First-principles data

Br_S (next to 3 Cr and 1 Cu) in CuAlCr₄S₈ (space group I-4m2) (1 out of 16) was studied in LDA (remark: doubtful: the moment doesn't fit the electron count, so bands are partly filled on this k-mesh), where its cell spin magnetic moment equals 23.56 μB and its maximum local spin moment equals 2.834 μB.
Ga_Ca in Ca₄ZnO₅ (space group I4/m) (8.33% Ga substitution) was studied in PBE, where its cell spin magnetic moment equals 0.925 μB and its maximum local spin moment equals 0.284 μB.
Neutral V_W (site 3 of 3) in ordered W₀.₇₅Mo₀.₂₅Se₂ (space group Pmm2) (24-atom supercell) was studied in LDA (remark: doubtful), where its cell spin magnetic moment equals 0.003 μB.
Within vdW-DF-C09, C_N (next to 1 Si) in zinc silicon nitride (space group P3m1) (ε_biaxial = +3.6%, strain plane (0001) in the ordered-cell basis, doping level 1/18) (remark: doubtful: the moment doesn't fit the electron count, so bands are partly filled on this k-mesh) is found to have a cell spin magnetic moment of 0.778 μB and a maximum local spin moment of 0.284 μB.
Neutral V_N (next to 2 Ge and 1 Si) in ordered Ge₁.₅Si₁.₅N₄ (space group R3) (28-atom supercell) was studied in PBE, where its cell spin magnetic moment equals 1 μB and its maximum local spin moment equals 0.189 μB.
N_O (4-fold site) in tetragonal strontium nickel molybdate (8.33% N substitution) was studied in PBE, where its cell spin magnetic moment equals 3 μB and its maximum local spin moment equals 1.612 μB.
Se_Br (8-fold site) in LuScO₂Br₂ (space group P4mm) (1 out of 8) was studied in PBE+D3(BJ) (remark: doubtful), where its cell spin magnetic moment equals 0.998 μB and its maximum local spin moment equals 0.484 μB.
Within LDA, P_O in rutile-type silicon(IV) oxide (doped at 1 in 16, biaxially strained by -3.6% in the (001) plane) is found to have a cell spin magnetic moment of 1 μB and a maximum local spin moment of 0.322 μB.
Neutral V_K (8-fold site) in K₃NbO₈ (space group I-42m) (24-atom supercell) was studied in r2SCAN+rVV10, where its cell spin magnetic moment equals 1 μB and its maximum local spin moment equals 0.109 μB.
Within PBEsol, N_O (3-fold site) in Zr₂HfGeO₈ (space group I-4) (1 out of 16) is found to have a cell spin magnetic moment of 0.999 μB.
Ti_In in indium monoantimonide (space group Cmc2₁) (25% Ti-doped, under +3.6% (11-20) epitaxial strain) was studied in r2SCAN, where its cell spin magnetic moment equals 1.041 μB and its maximum local spin moment equals 1.060 μB.
Within PBEsol+D3, As substituting for S (site 1 of 3) in ZnS (space group R3m) (1 in 12) (remark: doubtful: the moment doesn't fit the electron count, so bands are partly filled on this k-mesh) is found to have a cell spin magnetic moment of 0.555 μB and a maximum local spin moment of 0.245 μB.